crystal; symmetry; case; theory; average DOS within approximately ±0.2 eV of the Fermi level [states/eV per atom]; E_strained − E_unstrained [meV/atom]; mean in-plane stress (negative in compression) [GPa]
Co5RuTaTi; Pmm2; +2% biaxial strain parallel to (100); r²SCAN; 0.979; 10.36; 6.861